Q: What does rVV10 give for BiGeTe3 (space group P-31m)?
A: The volume is 35.1 Å³ per atom.